* In2Te5 bilayer (space group No. 15): r2SCAN+rVV10 normal stiffness K_n 39.2 GPa/nm, shear stiffness 11.1 GPa/nm, spacing between the closest atomic planes of the two layers 2.65 angstrom
* Fm-3m Pt(111) on P-6m2 LiPd(0001): r2SCAN+rVV10 work of interfacial separation 4.10 J/m2, shortest nearest-neighbor distance across the interface 2.59 angstrom, junction contact potential 2.10 eV
* 6H SiC(0001)B on hexagonal MoTe2(0001): r2SCAN+rVV10 with HSE06 band edges valence band offset (SiC relative to MoTe2) -0.0816 eV, conduction band offset (SiC relative to MoTe2) 1.62 eV
* BaB2O4(11-20) on monoclinic Ga2O3(100): r2SCAN+rVV10 with HSE06 band edges valence band offset (BaB2O4 relative to Ga2O3) 0.315 eV, conduction band offset (BaB2O4 relative to Ga2O3) 2.87 eV